a tin adatom on rhenium (0001) was studied in RPBE (remark: the same calculation in r2SCAN+rVV10 missed its lab check on metal adatoms), where its adsorption energy relative to the free atom (negative = bound) equals -3.556 eV.